Simulation summary

Within one-shot HSE06 on r2SCAN+rVV10 orbitals and geometries, an unsupported (001) nanosheet comprising 6 cationic layers of orthorhombic Pca21-HfO₂ (polar axis [001], 2 H₂O added to each side of the 26 Å² surface cell, positive and negative refer to the as-cut polarization) (remark: not checked against measurements) is found to have an E(parent bulk) − E(monoclinic P21/c bulk) of 71.9 meV per cation.

Within r2SCAN on r2SCAN+rVV10 geometries, a free-standing (001) film of 6 cation layers cut from polar orthorhombic (Pca21) ZrO2 (polar axis c, with 2 NH3 taken up on each face per 27 Å² cell, faces named by its polarization as cut) (remark: not checked against measurements) is found to have an E(parent bulk) − E(monoclinic P21/c bulk) of 50.0 meV per cation.

Within HSE06 on r2SCAN+rVV10 geometries, an unsupported (111) nanosheet comprising 2 cationic layers of orthorhombic Pca21-Hf₀.₅Zr₀.₅O₂ (adsorbate-free, polar along c, Hf and Zr ordered in alternate layers) (remark: not checked against measurements) is found to have an E(parent bulk) − E(monoclinic P21/c bulk) of 66.5 meV per cation and a ΔE_vac (P+ surface minus P− surface) of -0.81 eV.